DFT results

At the PET-OMat-S (machine-learned potential) level, a neutral Sn vacancy in MgCuSn in F-43m (24-atom cell, from the pure elements) shows a defect formation energy of 2.13 eV.

At the DFT-PBEsol level, Zn3CdS2Se2 in P3m1 shows a VRH shear modulus G of 25.10 GPa, a Hill Young's modulus E_H of 66.76 GPa, an elastic tensor component C11 of 97.84 GPa and an elastic tensor component C12 of 49.52 GPa.

At the DFT-PBE level, Mo3Co3W2 in C2 shows an electronic DOS in a window of about ±0.4 eV centered on the Fermi energy of 1.144 states/eV per atom.

At the PBE+D3(BJ) level, W2Mo2S2Te5Se in Pm shows an electron band mass of 0.45 m_e.

According to SevenNet-l3i5 (machine-learned potential), Ni4Pd3 in R-3m has a VRH shear modulus G of 63.34 GPa, a Hill Young's modulus E_H of 170.3 GPa, an elastic tensor component C11 of 310.1 GPa, an elastic tensor component C12 of 161.9 GPa, an elastic tensor component C13 of 100.8 GPa and an elastic tensor component C33 of 298.7 GPa.

According to r²SCAN+rVV10, tetragonal diiron arsenide (100) (thickness t = 5.5 Å) has an electronic DOS in a window of about ±0.2 eV centered on the Fermi energy of 0.489 states/eV per atom, a spin polarization around the Fermi energy of -31.31 % and a highest spin magnetic moment among all atomic sites of 2.859 Bohr magnetons.

At the DFT-PBE level, NbHfO4 in P-4m2 (remark: doubtful) shows an electronic DOS in a window of about ±0.4 eV centered on the Fermi energy of 0.520 states/eV per atom.

At the PET-OMAD-S+D3(BJ) (machine-learned potential) level, Al4As3Sb (010) in Cm (thickness t = 4.1 Å) shows a γ_surf of 0.86 J/m².

At the HSE03 level, Sc4AlN5 in C2/m (remark: doubtful: the step to a band edge, which was taken from another method's bands, may not hold here) shows a calculated energy band gap of 0.82 eV.

At the DFT-r2SCAN level, the (0001) facet of low quartz (silicon(IV) oxide) (thickness t = 5.5 Å) (remark: doubtful: it includes the strain energy of another functional's geometry) shows a γ_surf of 2.56 J/m². Experimentally, SiO2 (quartz, P3121) has a mean surface energy of 0.78 J/m² (powder).

According to PBE+D4, Li3PSeS3 in Cm has an excess enthalpy over a mechanical mixture of I-42m Li3PS4 and I-42m Li3PSe4 of 2.172 meV atom⁻¹.

According to DFT-PBEsol, SnSi2O6 in C2 (remark: doubtful: it includes the strain energy of another functional's geometry) has a formation enthalpy of -2.33 eV atom⁻¹.

According to DFT (LDA), an ultrathin sheet of HfSSe in P3m1 (2-layer) has a calculated energy band gap of 0.51 eV.

According to AM05, a neutral Cs interstitial in CsCl-type CsH in Pm-3m (32-atom cell) (remark: doubtful: the moment doesn't fit the electron count, so bands are partly filled on this k-mesh) has a net spin magnetic moment per cell of 0.852 Bohr magnetons and a highest spin magnetic moment among all atomic sites of 0.186 Bohr magnetons.

According to DFT-PBEsol, GeSiN2O (001) in P2_1 (thickness t = 4.8 Å) has an electron affinity of 4.07 eV.

According to DFT (LDA), Mo2WC3 (11-20) in P-6m2 (thickness t = 8.6 Å) has an electronic DOS in a window of about ±0.2 eV centered on the Fermi energy of 0.421 states/eV per atom.